Computed values

Calculations on rhombohedral calcium aluminum niobium sulfide Ca₂AlNbS₆ (R3, #146) with HSE06@PBE yield a calculated E_gap of 2.36 eV.